Within r2SCAN+D4, GaAuBi2 (R3m) is found to have a density of states within about 0.2 eV of the Fermi level of 0.505 states/eV per atom and a mean Fermi velocity of 6.195 10⁵ m/s.